Calculated properties

formula & space group & case & method & result \\
\hline
In3AlP2As2 & Amm2 & Ga substituting for In (site 2 of 2), 1 in 12 & HSE06 & calculated maximum gap around the Fermi energy 1.368 eV; calculated energy separation between the highest filled and lowest empty states 1.368 eV \\
Hf1 Te8 Ti1 Zr2 & P2/m, no. 10 & antimony substitutional on tellurium (next to 1 Ti and 2 Zr), 1/16 substitution & r2SCAN+D3(BJ) & electronic density of states near the Fermi level (within about 0.4 eV) 0.293 states/eV per atom \\